First-principles data

With r2SCAN on r2SCAN+rVV10 geometries, we obtain for a surface Cu atom (bonded to 9 Cu, and to N of the adsorbate; 0.1 Å above the adsorbate-free surface's top heavy atom; one of 2 alike) beside intact adsorbed MeNHNH2 on clean Cu(111) surface (areal coverage of 1.14 per square nanometer) a ground-state QTAIM charge of Cu of 0.14 e and a Bader charge on core-ionised Cu, counting the hole's positive charge of 0.64 e.